We ran LDA on rhombohedral InSe2Y [R-3m] and found that its calculated smallest direct gap is 1.286 eV.
When trigonal Au2F6Ti [P-31m] is calculated with r²SCANh, the calculated smallest direct gap is 2.107 eV.